The reaction O-V(NEtMe)3* → O-V(NEtMe)(NMeCHMe)* + HNEtMe (hydrogen transfer between ligands; following O-H* + V(NEtMe)4 → O-V(NEtMe)3* + HNEtMe; the grafted V is bonded to one O of the surface) on hydroxylated (101) surface of α-cristobalite SiO₂, 4.9 OH nm⁻², all single silanols (1.63 nm² cell) was studied in r2SCAN+rVV10, where its Bader charge of the reacting V atom at the transition state equals 1.91 e, its Bader charge of the reacting C atom at the transition state equals 0.09 e, its Bader charge of the reacting H atom at the transition state equals 0.32 e and its Bader charge of the reacting N atom at the transition state equals -1.19 e.
A pair made of a Si substitutional on Hf and the O self-interstitial in ordered Hf₀.₅Zr₀.₅O₂ (No. 7) (polar orthorhombic phase, Hf and Zr in alternate (001) planes, charge +2, at a 4-fold site of O, C1 symmetry, local vibrational mode: the 2nd highest of 5) was studied in RPBE at r2SCAN's lattice (remark: its lab check passed, but had no case like this), where its harmonic vibrational frequency equals 904 1/cm.
Within PBEsol, the band of the Ge-H stretch of GeH bonded to three Ge (2 modes per cell) beside the reacting site before the step Si2H6(g) → Si2H5* + H* (at two bonded surface atoms (bare Ge and bare Ge)) on H/Ge(110) (H-capped everywhere but the reacting site) (1.4 nm² cell) is found to have an ω_harm (intensity-weighted mean) of 1971 1/cm.
A Ga atom (bonded to 5 O; 3.95 Å from the defect) at interstitial H (charge +1; as a hydroxyl; nearest metals Zn at 2.4 Å, Ga at 2.4 Å, Ga at 2.5 Å, Zn at 2.6 Å and Ga at 2.7 Å) in amorphous Ga-Zn oxide (Ga:Zn = 2:1) was studied in r²SCAN (remark: such values missed their lab check; a learned potential made the glass), where its ⁷¹Ga C_Q equals 21.3 MHz and its asymmetry ηQ of the quadrupole coupling tensor equals 0.68.
Within r2SCAN ΔSCF on r2SCAN+rVV10 geometries, a surface Hf atom (bonded to 5 O and N, and to O of the adsorbate; 1.2 Å below the adsorbate-free surface's top heavy atom) beside reacted H2O (split into OH (on Hf) and H (on N)) on aminated monoclinic HfO₂(001) slab with 3.8 NH₂ and 3.8 OH per nm², both in bridge sites (coverage 0.95 per nm²) (remark: its lab check passed, but had no case like this; the surface is metastable, as it has a lower form; other products may be lower; less sure for a transition metal in a compound) is found to have a XPS chemical shift of Hf 4f7/2 from the substrate component of -0.03 eV, an initial-state component of the Hf 4f7/2 binding energy shift with respect to the substrate line of -0.23 eV and a final-state relaxation term in BE(Hf 4f7/2) − BE(substrate Hf 4f7/2) of 0.20 eV.
Within r2SCAN+rVV10//rev-vdW-DF2, the surface reaction SiH₂I₂* → SiHI₂* + H* over MnP-structured RhSi(011), Si-terminated, axes b < a < c, with a preadsorbed Cl density of 8.8 per nm² (1.58 nm² cell) (remark: the same calculation in rev-vdW-DF2 missed its lab check on clean surfaces' barriers; any barrier to entering the layer is left out; no saddle, and the path may rise further) is found to have a highest energy on the proposed pathway, relative to the vapor-phase reactant of -0.18 eV.
One impact of a neutral 25 eV N atom on bare (100) face of Si with tilted dimers in p(2×2) periodicity (incident along the normal, on a line that passes 1.79 Å from Si at the top and 0.84 Å from Si 1.4 Å below the top, slab at 0 K, depths below the host's highest atom, negative above it) was studied in r2SCAN molecular dynamics (remark: one trajectory, not a mean), where its depth of the incident particle at 20.1 fs equals 0.71 Å, its depth of the incident particle at 20.7 fs equals 0.79 Å, its depth of the incident particle at 37.9 fs equals 2.26 Å, its depth of the incident particle at 80 fs equals 3.34 Å, its depth of the incident particle at 183.1 fs equals 2.64 Å and its depth of the incident particle at 318.1 fs equals 2.65 Å.
an ordinary Si-Si bond with an additional hydrogen atom close to the interface between SiO₂ and fully relaxed Si₀.₂₅Ge₀.₇₅(001) (0.7 Å into the Si0.25Ge0.75 from interface 2) was studied in HISS (remark: one site in one model; the passivant doesn't stay bonded at the defect; the defect moves or rebonds away from this site; its rebonding leaves an atom further out short of a bond; the same calculation in HSE06 missed its lab check), where its ε(+1/-1) − E_VBM, Si₀.₂₅Ge₀.₇₅ equals 0.60 eV.
the aqueous, acetic acid-promoted hydrolysis of the Si–N linkage of the silicon nitride cluster Si(OH)₃–N(SiH₃)₂ (3 further explicit waters, etchant at 1 mol/L, associative path) was studied in PBE0-D3(BJ)/SMD//B3LYP-D4 (remark: this method missed its lab check; ωB97M-V's Si-N barriers are far below those from measured etch rates), where its ΔG‡(25 °C, largest rise from reactants or any earlier minimum) equals 78.8 kJ mol⁻¹ and its lg(k/s⁻¹) per bond from Eyring theory at 25 °C and c(etchant) = 1 mol/L equals -1.0.
Within r²SCAN, an O atom (bonded to 4 Zn; 2.99 Å from the defect) at an O vacancy holding two H (charge 0; as two H on metals; the missing O was bonded to 1 Ga and 3 Zn; nearest metals Ga at 1.8 Å, Zn at 2.1 Å, Zn at 2.2 Å, Zn at 3.1 Å and Zn at 3.2 Å) in amorphous oxide of Ga and Zn in the atomic ratio 1:2 (remark: not checked against measurements; a learned potential made the glass; includes a lasting rearrangement of the glass; with the core hole its sign may differ) is found to have an initial-state O 1s core-level binding energy shift relative to the O average in the defect-free film of -0.38 eV and an initial-state oxygen 1s core-electron binding energy minus that of the same atom without the defect of -0.07 eV.
the surface reaction SiCl₂OH_ads → SiCl₂_ads + OH_ads on Mo₅Si₃(110), Si termination was studied in RPBE//rev-vdW-DF2 (remark: not checked against measurements), where its surface reaction energy ΔE, each adsorbate in its own cell equals 0.00 eV.
Within rev-vdW-DF2, *RuCl₄ → *RuCl₃ + *Cl on NH*-precovered Ru(0001), 7.9 NH* nm⁻² (1.02 nm² cell) (remark: this method missed its lab check on clean surfaces' barriers; no saddle, and the path may rise further) is found to have an E_max(proposed path) − E(adsorbed reactant) of 0.28 eV and a highest energy on the proposed pathway, relative to the vapor-phase reactant of -4.48 eV.